Compound, Space group, System, Functional, Result
orthorhombic V3O7 (trivanadium heptoxide), Pmmn, "N incorporated on the O sublattice (site 1 of 3), 1-in-28 replacement", HSE06+D3(BJ), calculated E_gap (HOMO-LUMO) 1.816 eV; total magnetization of the cell 3 μ_B; largest single-site spin moment (m_max) 1.010 μ_B
In2GaAlAs4, Pm, "Te substituting for As (next to 1 Ga and 3 In), 1 in 16", DFT (PBEsol), calculated E_gap (HOMO-LUMO) 0.000 eV
L12 Pd3Sn, Pm-3m, "Ag substituting for Pd, 1 in 24", r2SCAN meta-GGA, calculated E_gap (HOMO-LUMO) 0.000 eV
kesterite CZTSe, -, "Y incorporated on the Sn sublattice, 1-in-4 replacement", SOGGA, calculated E_gap (HOMO-LUMO) 0.000 eV
orthorhombic InGa6As5Sb2, Imm2, "neutral Ga vacancy (site 5 of 6), periodic cell with 28 atoms", HSE06 hybrid DFT, calculated E_gap (HOMO-LUMO) 0.000 eV
cubic Hf3Au2Al, Fd-3m, -, HSE06 hybrid DFT, calculated E_gap (HOMO-LUMO) 0.000 eV
trigonal LiGaPb2O6, P-31m, -, DFT (PBEsol), calculated E_gap (HOMO-LUMO) 0.000 eV
TiSn3S8, P3m1, "As substituting for S (site 6 of 8), 1 in 24", DD-r²SCANH, calculated E_gap (HOMO-LUMO) 0.000 eV